Calculated properties

formula  symmetry  theory  intraband plasma frequency [eV]  root mean square (RMS) electron velocity on the Fermi surface [×10⁵ m/s]  resistivity–mean free path product (ρλ) [×10⁻¹⁶ Ω m²]  min. plasma freq. [eV]  highest plasma frequency ω_p in any direction [eV]  best-axis ρλ [×10⁻¹⁶ Ω m²]
AgAl₂La₆  Immm, #71  r²SCAN  1.80  2.00  33.0  1.38  2.05  25.2